{"compound": "Ba2AsCl", "space_group": "No. 166", "method": "G0W0@r2SCAN (with r2SCAN's spin-orbit coupling added)", "computed least direct gap by G0W0 with spin-orbit coupling [eV]": 2.18, "computed excess of the least direct gap over the band gap by G0W0 with spin-orbit coupling [eV]": 0.04}
{"compound": "CsRbAu2 intermetallic", "space_group": "No. 166", "method": "G0W0@r2SCAN (with r2SCAN's spin-orbit coupling added)", "computed least direct gap by G0W0 with spin-orbit coupling [eV]": 3.84, "computed excess of the least direct gap over the band gap by G0W0 with spin-orbit coupling [eV]": 0.02}
{"compound": "Y2CBr2", "space_group": "No. 164", "method": "G0W0@r2SCAN (with r2SCAN's spin-orbit coupling added)", "computed least direct gap by G0W0 with spin-orbit coupling [eV]": 1.79, "computed excess of the least direct gap over the band gap by G0W0 with spin-orbit coupling [eV]": 0.05}
{"compound": "potassium sodium bismuth fluoride KNa2BiF6", "space_group": "No. 146", "method": "G0W0@r2SCAN (with r2SCAN's spin-orbit coupling added)", "computed least direct gap by G0W0 with spin-orbit coupling [eV]": 7.86, "computed excess of the least direct gap over the band gap by G0W0 with spin-orbit coupling [eV]": 0.04}
{"compound": "rhombohedral SnCdO3", "method": "G0W0@r2SCAN (with r2SCAN's spin-orbit coupling added)", "computed least direct gap by G0W0 with spin-orbit coupling [eV]": 3.19, "computed excess of the least direct gap over the band gap by G0W0 with spin-orbit coupling [eV]": 0.11}
{"compound": "Tl2Mo2O7", "space_group": "P-1", "method": "G0W0@r2SCAN (with r2SCAN's spin-orbit coupling added)", "computed least direct gap by G0W0 with spin-orbit coupling [eV]": 4.96, "computed excess of the least direct gap over the band gap by G0W0 with spin-orbit coupling [eV]": 0.00}
{"compound": "potassium gold oxide KAuO2", "space_group": "No. 63", "method": "G0W0@r2SCAN (with r2SCAN's spin-orbit coupling added)", "computed least direct gap by G0W0 with spin-orbit coupling [eV]": 4.47, "computed excess of the least direct gap over the band gap by G0W0 with spin-orbit coupling [eV]": 0.44}
{"compound": "cesium gold fluoride Cs2AuF", "space_group": "No. 47", "method": "G0W0@r2SCAN (with r2SCAN's spin-orbit coupling added)", "computed least direct gap by G0W0 with spin-orbit coupling [eV]": 2.80, "computed excess of the least direct gap over the band gap by G0W0 with spin-orbit coupling [eV]": 0.00}
{"compound": "bismuth titanium tin oxide Bi4Ti2SnO12", "space_group": "No. 146", "method": "G0W0@r2SCAN (with r2SCAN's spin-orbit coupling added)", "computed least direct gap by G0W0 with spin-orbit coupling [eV]": 4.23, "computed excess of the least direct gap over the band gap by G0W0 with spin-orbit coupling [eV]": 0.10}
{"compound": "potassium bismuth hydride K2BiH", "space_group": "No. 62", "method": "G0W0@r2SCAN (with r2SCAN's spin-orbit coupling added)", "computed least direct gap by G0W0 with spin-orbit coupling [eV]": 1.53, "computed excess of the least direct gap over the band gap by G0W0 with spin-orbit coupling [eV]": 0.00}
{"compound": "potassium iodide KI", "space_group": "No. 63", "method": "G0W0@r2SCAN (with r2SCAN's spin-orbit coupling added)", "computed least direct gap by G0W0 with spin-orbit coupling [eV]": 5.98, "computed excess of the least direct gap over the band gap by G0W0 with spin-orbit coupling [eV]": 0.07}
{"compound": "HgCa2O2Cl2", "space_group": "No. 12", "method": "G0W0@r2SCAN (with r2SCAN's spin-orbit coupling added)", "computed least direct gap by G0W0 with spin-orbit coupling [eV]": 6.14, "computed excess of the least direct gap over the band gap by G0W0 with spin-orbit coupling [eV]": 0.27}